Computed values

Crystal, Space group, System, Theory, Surface energy γ of the lowest-energy face in its most stable termination at the carbon-rich limit [J m⁻²], Work function of the most stable termination of the lowest-energy surface in the C-rich limit [eV]
La3AlC3, #51, -, r2SCAN, 0.79, 2.39
Sc2VC2, #15, -, r2SCAN, 1.58, 3.27
ZrNb2C3, #71, rich: C, PBEsol, 1.73, 3.54